According to SevenNet-l3i5 (machine-learned potential), a (10-10) slab of wurtzite cadmium selenide (P63mc) (film 11.2 angstroms in thickness) has a specific surface energy of 0.2 J/m^2.

Experimentally, Cu0.2Au0.8 (alloy) has a mean surface energy of 1.14 J/m² (1123 K). At the SevenNet-l3i5 (machine-learned potential) level, a (10-11) slab of Au4Cu (R-3m) (film 5.0 angstroms in thickness) shows a specific surface energy of 0.9 J/m^2.

At the PET-MAD-S 1.6 (machine-learned potential) level, a (001) slab of bismuth phosphate (Cmcm) (film 7.2 angstroms in thickness) shows a specific surface energy of 0.4 J/m^2.

At the MACE-MPA-0 (machine-learned potential) level, a (10-10) slab of AlCu (R-3m) (film 4.0 angstroms in thickness) shows a specific surface energy of 1.1 J/m^2.

According to PBE, the (110) surface of GeCo (Pm-3m) (10.4 Å film) has a specific surface energy of 0.6 J/m^2.

According to PW91, a (11-20) slab of Hg2PBr (R3m) (film 4.3 angstroms in thickness) (remark: doubtful: it includes the strain energy of another functional's geometry) has a specific surface energy of 0.0 J/m^2.

According to PET-OMAD-S (machine-learned potential), a (111) slab of Cu3Au-type Au3Li (film 9.2 angstroms in thickness) has a specific surface energy of 0.9 J/m^2.

At the PBE level, a (010) slab of Na2CoRuO4 (C2/m) (film 6.1 angstroms in thickness) shows a specific surface energy of 1.0 J/m^2.